With binary-encounter-Bethe (BEB) theory on Hartree-Fock orbitals with an ωB97M-V threshold, we obtain for gaseous SnH3(hmds) (name: (bis(trimethylsilyl)amido)trihydridotin) (remark: not checked against measurements) an electron collisional ionisation rate coefficient in a Maxwellian plasma with kT_e = 2 eV of 6.3e-16 m³/s, an electron collisional ionisation rate coefficient in a Maxwellian plasma with kT_e = 3 eV of 5.4e-15 m³/s, an electron collisional ionisation rate coefficient in a Maxwellian plasma with kT_e = 5 eV of 3.7e-14 m³/s and an electron collisional ionisation rate coefficient in a Maxwellian plasma with kT_e = 10 eV of 2e-13 m³/s.